DFT results

Task: estimate the DFT (PBEsol) result for a TiVO4(010) slab (#65) (d_slab = 6.5 Å).
Answer: average nearest-neighbor distance 1.836 Å, geometric slab thickness excluding atomic radii 5.855 Å and minimum distance between any two atoms 1.767 Å

Q: What does MACE-MPA-0 (machine-learned potential) give for Zr3MoN4 (#187)?
A: The softest optical mode frequency at q = 0 (negative if unstable) is 69.98 cm-1.

Task: estimate the AM05 result for a neutral Mg-on-Ga antisite (next to 4 Ga and 4 K) in K2Mg3Ga3 (#160) (supercell size: 32 atoms).
Answer: D(E) averaged from about 0.4 eV below to about 0.4 eV above EF 0.297 states/eV per atom

Task: estimate the WC result for MgZnCl4 (#12).
Answer: electron effective mass 0.45 m_0